Computed values

We ran r²SCAN+rVV10 on LaNiIn [#189] and found that its surface energy for the energetically favored orientation and termination is 1.02 J/m² and its electron work function for the energetically most favorable surface orientation and termination is 3.22 eV.

When Zr3N2 [#167] is calculated with r2SCAN, the surface energy for the energetically favored orientation and termination is 1.93 J/m².

When LaGe [#63] is calculated with r2SCAN, the surface energy for the energetically favored orientation and termination is 0.77 J/m².

We ran r2SCAN on Pd6CdZn3 [P21/m] and found that its surface energy for the energetically favored orientation and termination is 1.33 J/m² and its electron work function for the energetically most favorable surface orientation and termination is 3.78 eV.

When Hf6BeSb2 [#189] is calculated with PBEsol, the surface energy for the energetically favored orientation and termination is 1.48 J/m² and the electron work function for the energetically most favorable surface orientation and termination is 4.08 eV.

When GdMgTl2 [#123] is calculated with r2SCAN, the surface energy for the energetically favored orientation and termination is 0.51 J/m² and the electron work function for the energetically most favorable surface orientation and termination is 3.73 eV.

When YCBr [#12] is calculated with r²SCAN+rVV10, the surface energy for the energetically favored orientation and termination is 0.12 J/m² and the electron work function for the energetically most favorable surface orientation and termination is 4.51 eV.

When Hf4PdAu [#123] is calculated with r2SCAN, the surface energy for the energetically favored orientation and termination is 1.57 J/m² and the electron work function for the energetically most favorable surface orientation and termination is 4.61 eV.

When V2GaC [#194] is calculated with r2SCAN, the surface energy for the energetically favored orientation and termination is 1.89 J/m² and the electron work function for the energetically most favorable surface orientation and termination is 4.29 eV.

When La3Pd4As4 [#71] is calculated with r2SCAN, the surface energy for the energetically favored orientation and termination is 0.74 J/m² and the electron work function for the energetically most favorable surface orientation and termination is 4.00 eV.

When Gd2MgCo2 [#65] is calculated with r2SCAN, the surface energy for the energetically favored orientation and termination is 0.76 J/m² and the electron work function for the energetically most favorable surface orientation and termination is 2.88 eV.

When Y3ZnGa2 [#164] is calculated with r2SCAN, the surface energy for the energetically favored orientation and termination is 1.15 J/m².

When Y4C7 [P21/c] is calculated with r²SCAN+rVV10, the surface energy for the energetically favored orientation and termination is 1.11 J/m² and the electron work function for the energetically most favorable surface orientation and termination is 3.42 eV.

We ran r2SCAN on HfNb6Mo2 [#12] and found that its surface energy for the energetically favored orientation and termination is 2.05 J/m² and its electron work function for the energetically most favorable surface orientation and termination is 3.45 eV.

We ran r2SCAN on W2Be [I4/mcm] and found that its surface energy for the energetically favored orientation and termination is 3.44 J/m² and its electron work function for the energetically most favorable surface orientation and termination is 4.96 eV.

We ran r²SCAN+rVV10 on Ga2BiSb [#122] and found that its surface energy for the energetically favored orientation and termination is 0.54 J/m².